DFT results

## C₁₀H₁₂Cl₄MnN₂ in #2
r2SCAN+rVV10 shifted to the HSE06 gap results
onset of direct absorption at 1 per μm: 3.71 eV
theoretical onset above band gap: 0.10 eV
onset of direct absorption at 10 per μm: 5.29 eV
direct absorption at 589 nm: 0.00 per μm
efficiency of an ideal solar cell 0.5 μm thick by direct absorption: 0.5 %